Calculated properties

r²SCAN+rVV10 with HSE06 band edges run on AgGaS2(101) grown on CuAlSe2(101) (remark: not checked against measurements) finished: hole barrier from AgGaS2 into CuAlSe2 = -0.53 eV, electron barrier from CuAlSe2 into AgGaS2 = -0.57 eV
r²SCAN+rVV10 with HSE06 band edges run on Lu2O3(100) grown on GeAsSe(001) finished: hole barrier from Lu2O3 into GeAsSe = -2.66 eV, electron barrier from GeAsSe into Lu2O3 = 0.78 eV
r²SCAN+rVV10 with HSE06 band edges run on Cu2WS4(001) grown on CuBSe2(101) finished: hole barrier from Cu2WS4 into CuBSe2 = -1.31 eV, electron barrier from CuBSe2 into Cu2WS4 = -1.36 eV
r²SCAN+rVV10 with HSE06 band edges run on hexagonal CdSe(10-10) grown on BeO(11-20) finished: hole barrier from CdSe into BeO = 2.70 eV, electron barrier from BeO into CdSe = -5.44 eV
r²SCAN+rVV10 with HSE06 band edges run on I-42d AgGaTe2(101) on I41/amd YVO4(100) finished: hole barrier from AgGaTe2 into YVO4 = 3.85 eV, electron barrier from YVO4 into AgGaTe2 = 0.45 eV
r²SCAN+rVV10 with HSE06 band edges run on TmOI(001) grown on Cu2CdSnS4(001) (remark: 4f levels left out) finished: hole barrier from TmOI into Cu2CdSnS4 = -1.45 eV, electron barrier from Cu2CdSnS4 into TmOI = 1.49 eV
r²SCAN+rVV10 with HSE06 band edges run on R-3m NaHoS2(10-14) on I4/mmm BaO2(001) (remark: 4f levels left out) finished: hole barrier from NaHoS2 into BaO2 = 1.27 eV, electron barrier from BaO2 into NaHoS2 = 0.52 eV
r²SCAN+rVV10 with HSE06 band edges run on Ba2ZnBi2(010) grown on Lu2Ti2O7(100) finished: hole barrier from Ba2ZnBi2 into Lu2Ti2O7 = 4.20 eV, electron barrier from Lu2Ti2O7 into Ba2ZnBi2 = -0.04 eV
r²SCAN+rVV10 with HSE06 band edges run on MgGeN2(010) grown on CaP(10-10) finished: hole barrier from MgGeN2 into CaP = -1.75 eV, electron barrier from CaP into MgGeN2 = 1.39 eV
r²SCAN+rVV10 with HSE06 band edges run on CdZnTe2(100) [zincblende (110)] grown on HgCdTe2(001) [zincblende (100)] finished: hole barrier from CdZnTe2 into HgCdTe2 = -0.08 eV, electron barrier from HgCdTe2 into CdZnTe2 = 1.01 eV
r²SCAN+rVV10 with HSE06 band edges run on GaSb(100) grown on MgSe(100) finished: hole barrier from GaSb into MgSe = 1.91 eV, electron barrier from MgSe into GaSb = -0.01 eV
r²SCAN+rVV10 with HSE06 band edges run on R3m InSe(0001) on Pbam Pb3O4(110) finished: hole barrier from InSe into Pb3O4 = -0.02 eV, electron barrier from Pb3O4 into InSe = -0.64 eV